Simulation summary

Formula & Space group & Case & Theory & Remark & Result \\
\hline
Ba2UO2(PO4)2 & P-1, No. 2 & electrons & r2SCAN with spin–orbit coupling & The electrons are so heavy that they may hop rather than move in bands, which the calculation assumes & Seebeck coefficient at 600 K (doping 1e+18 per cm³) -786 μV/K; Seebeck coefficient at 600 K (doping 1e+19 per cm³) -587 μV/K; Seebeck coefficient at 600 K (doping 1e+20 per cm³) -388 μV/K; Seebeck coefficient at 600 K (doping 1e+21 per cm³) -182 μV/K \\
Ag2TeS & Cmc2_1, No. 36 & - & HSE06 with spin–orbit coupling & - & undoped Seebeck coefficient (300 K) -30 μV/K; undoped Seebeck coefficient (600 K) -47 μV/K; undoped Seebeck coefficient (900 K) -54 μV/K \\
northupite (Na3Mg(CO3)2Cl) & - & at a temperature of 300 K & r2SCAN & - & frequency below which heat is carried in 100 nm grains (50%) 54 cm-1; frequency below which heat is carried in 100 nm grains (90%) 197 cm-1 \\
TlCuHfSe3 & Cmcm, No. 63 & - & HSE06 with spin–orbit coupling & - & undoped Seebeck coefficient (a, 600 K) -103 μV/K; undoped Seebeck coefficient (a, 900 K) -122 μV/K; undoped Seebeck coefficient (b, 600 K) -1027 μV/K; undoped Seebeck coefficient (b, 900 K) -693 μV/K; undoped Seebeck coefficient (c, 600 K) 839 μV/K; undoped Seebeck coefficient (c, 900 K) 627 μV/K \\
FeSi4P4 & P1 & - & r2SCAN with spin–orbit coupling & The undoped crystal's own electrons and holes change the coefficient by 10 μV/K or more up to 10¹⁸ per cm³ at 900 K, and the second set's often at heavier doping and lower temperature too. Those values hang on the gap, and on giving electrons and holes the same relaxation time. r2SCAN usually makes a gap too narrow. HSE06 gives these bands a gap of 1.76 eV & undoped Seebeck coefficient (600 K) -670 μV/K; undoped Seebeck coefficient (900 K) -476 μV/K \\
alpha-PbO2-type MnF2 & - & - & r2SCAN+U and HSE06 & - & highest polar longitudinal frequency 508 cm-1 \\
ZnTiF6 & R-3, No. 148 & holes & HSE06 with spin–orbit coupling & - & Seebeck coefficient at 600 K (doping 1e+18 per cm³) 848 μV/K; Seebeck coefficient at 600 K (doping 1e+19 per cm³) 650 μV/K; Seebeck coefficient at 600 K (doping 1e+20 per cm³) 452 μV/K; Seebeck coefficient at 600 K (doping 1e+21 per cm³) 256 μV/K \\
SrCaZnP2 & Cmc2_1, No. 36 & at a temperature of 600 K & r2SCAN & - & lattice thermal conductivity within one 100 nm grain (a) 1.7 W/(m K); lattice thermal conductivity within one 100 nm grain (b) 0.99 W/(m K); lattice thermal conductivity within one 100 nm grain (c) 1.2 W/(m K) \\
Na4Ga3Ge3O12Cl & P-43n, No. 218 & - & r2SCAN & signs depend on the cell's orientation & ions' part of the Pockels coefficient (r41) -0.46 pm/V \\
YBiO3 & Pnma, No. 62 & at a temperature of 300 K & r2SCAN & - & cubic forces at classical thermal displacements percent of harmonic 17; four phonon percent of heat carrying phonons scattering 9; tunnelling percent of conductivity 7 \\
InAl3As4 & P-43m, No. 215 & electrons & r2SCAN with spin–orbit coupling & - & Seebeck coefficient at 300 K (doping 1e+18 per cm³) -480 μV/K; Seebeck coefficient at 300 K (doping 1e+19 per cm³) -286 μV/K; Seebeck coefficient at 300 K (doping 1e+20 per cm³) -127 μV/K; Seebeck coefficient at 300 K (doping 1e+21 per cm³) -40 μV/K \\
orthorhombic CuTa2O6 & Pmmm & - & r2SCAN and HSE06 & - & electronic permittivity 4.90; ionic permittivity 61.5; refractive index 2.21; birefringence 0.136; reflectance below the gap 0.143; electronic polarisability 14.3 Å³ per formula unit \\
CH5ClNO3PZn & P2_1/c, No. 14 & - & r2SCAN+rVV10 & - & rms displacement along one axis at 0 K (Cl) 0.066 Å \\
YbNi2 & Fd-3m, No. 227 & - & r2SCAN & - & states at Fermi level with spin-orbit coupling 2.73 per eV per atom \\
arsenopyrite-type RuSbS & - & - & HSE06 & - & electronic permittivity 16.0; refractive index 4.00; birefringence 0.153; reflectance below the gap 0.360; electronic polarisability 11.0 Å³ per formula unit \\
Zn5In2S8 & I-4m2 & electrons & HSE06 with spin–orbit coupling & - & Seebeck coefficient at 600 K (doping 1e+18 per cm³) -382 μV/K; Seebeck coefficient at 600 K (doping 1e+19 per cm³) -195 μV/K; Seebeck coefficient at 600 K (doping 1e+20 per cm³) -63 μV/K \\